Computed values

| Crystal | Functional | Remark | log10 of the forward rate constant in s⁻¹ at 200 °C | log10 of the forward rate constant in s⁻¹ at 300 °C | log10 of the forward rate constant in s⁻¹ at 400 °C | log10 of the reverse rate constant in s⁻¹ at 300 °C, per site at unit coverages |
|---|---|---|---|---|---|---|
| reaction MoCpCl2* → MoCpCl* + Cl* on Mo(110) | harmonic transition-state theory on RPBE//rev-vdW-DF2 | the saddle has no imaginary mode on a rigid slab; the saddle is mainly another motion than the bond's breaking | 10.1 | 10.4 | 10.6 | 5.9 |
| breakdown of CHC(O)NC already adsorbed on ruthenium (10-15) into CNCO* and CH* | harmonic transition-state theory on RPBE//rev-vdW-DF2 | - | 6.1 | 7.3 | 8.2 | -0.6 |